{"formula": "LaHPo", "sg": "P-6m2", "case": "Mg on La's site", "xc": "hybrid DFT (HSE06)", "(+/-) CTL above the VBM [eV]": 1.16, "(+/-) CTL below the CBM [eV]": 1.07}
{"formula": "rhombohedral ordered Hg0.5Cd0.5Se0.5S0.5", "sg": "#160", "case": "substitutional F impurity at the S site (FS)", "xc": "hybrid DFT (HSE06)", "(+/0) CTL above the VBM [eV]": 0.69, "(+/0) CTL below the CBM [eV]": 0.00}